Computed values

ε-NiIn / HSE06 (remark: not checked against measurements; this method has a lower state, which isn't used) / total Fermi surface area, summed over both spins 22.7 Å⁻² / average Fermi velocity 9.68 ×10⁵ m/s / N(E_F) 0.304 states/(eV atom)
L12 ScIr3 [Pm-3m] / LAK (remark: not checked against measurements) / total Fermi surface area, summed over both spins 48.3 Å⁻² / average Fermi velocity 5.27 ×10⁵ m/s / N(E_F) 1.16 states/(eV atom)